Simulation summary

PBEsol ΔSCF on r2SCAN geometries predicts that the Sr_{Hf}-V_{O} complex in ordered Hf0.5Zr0.5O2 [Pc] (polar orthorhombic phase, Hf and Zr in alternate (001) planes, charge 0, on the O site with 2 Hf at 2.04 to 2.13 Å and 1 Zr at 2.17 Å, atom: Zr with 6 O at 2.01 to 2.18 Å, 2.4 Å from the defect) (remark: such values missed their lab check, which had only other elements) has a ΔBE(Zr 3d) vs. defect-free bulk of 0.02 eV.
LAK ΔSCF on r2SCAN geometries gives a Zr atom (bonded to 5 O at 2.03 to 2.33 Å and 1 H at 2.11 Å; bonded to the added H; 3.0 Å into the orthorhombic Hf0.5Zr0.5O2 from the electrode's outer plane that the polarization points away from) at interstitial H (1.5 Å into the orthorhombic Hf0.5Zr0.5O2 from the electrode's outer plane that the polarization points away from) in a stack of W(001)/o-Hf0.5Zr0.5O2/W(001) capacitor (remark: atoms' shifts narrowly missed their lab check; one small model of the interface; without the defect, a final state screened by an electron from the metal, up to 1 eV under the poorly screened one; a final state screened by an electron from the metal, up to 1 eV under the poorly screened one) a ΔE_B(Zr 3d) relative to the same atom in the defect-free system of 0.13 eV.
PBEsol ΔSCF on HSE06 geometries predicts that a Zr atom (bonded to 6 O at 2.05 to 2.38 Å; 2.1 Å from the defect's centre; 4.9 Å into the amorphous Hf0.5Zr0.5O2 from the other interface) at an O vacancy (charge -2; 5.6 Å into the amorphous Hf0.5Zr0.5O2 from the interface) in a stack of all-amorphous Hf0.5Zr0.5O2-on-SiO2 stack (remark: atoms' shifts narrowly missed their lab check; one small model of the interface; includes a wider rearrangement of the stack) has a core-level shift (CLS) of Zr 3d from its mean binding energy inside the pristine (defect-free) amorphous Hf0.5Zr0.5O2 of -1.89 eV, an initial-state Zr 3d CLS vs. the mean line of the defect-free a-Hf0.5Zr0.5O2 interior of -1.15 eV and a core-hole relaxation contribution to the Zr 3d chemical shift vs. the defect-free a-Hf0.5Zr0.5O2 interior average of -0.74 eV.
HSE06 ΔSCF on r2SCAN geometries predicts that the La_{Zr}-V_{O} complex in m-ZrO2 (charge -1, on the O site with 3 Zr at 2.05 to 2.16 Å, atom: Zr with 6 O at 2.10 to 2.36 Å, 2.0 Å from the defect) (remark: such values missed their lab check, which had only other elements) has a ΔBE(Zr 3d) vs. defect-free bulk of -1.38 eV.
LAK ΔSCF on r2SCAN geometries gives a Zr atom (bonded to 7 O at 2.00 to 2.53 Å and 1 N at 2.39 Å; bonded to the added N; 2.8 Å into the orthorhombic Hf0.5Zr0.5O2 from the electrode's outer plane that the polarization points away from) at interstitial N (1.4 Å outside the electrode's outer plane that the polarization points away from) in a stack of o-Hf0.5Zr0.5O2 layer with TiN(111) contacts on both sides and a surplus of 5.6 O atoms per nm² (remark: atoms' shifts narrowly missed their lab check; one small model of the interface; the oxide has a head-to-head domain wall; includes a wider rearrangement of the stack; atoms move off their sites; without the defect, a final state screened by an electron from the metal, up to 1 eV under the poorly screened one; a final state screened by an electron from the metal, up to 1 eV under the poorly screened one) a ΔE_B(Zr 3d) relative to the same atom in the defect-free system of -0.35 eV.
PBEsol ΔSCF on r2SCAN geometries gives the N_{O}-V_{O} complex in zircon-type ZrSiO4 (charge -1, atom: Zr with 1 N at 2.12 Å and 6 O at 2.16 to 2.31 Å, 2.1 Å from the defect) (remark: such values missed their lab check, which had only other elements) a ΔBE(Zr 3d) vs. defect-free bulk of -1.06 eV.
r2SCAN ΔSCF gives the W_{Hf}-Zr_{Hf} complex in baddeleyite-type HfO2 (charge +2, atom: Zr with 7 O at 2.04 to 2.28 Å, part of the defect) (remark: such values missed their lab check, which had only other elements) a ΔE_B(Zr 3d) relative to Zr_Hf (q = 0) of 0.49 eV, a Zr 3d initial-state CLS vs. Zr_Hf (q = 0) of 0.50 eV and a final-state contribution to the Zr 3d core-level shift relative to Zr on the Hf site in charge state 0 of -0.01 eV.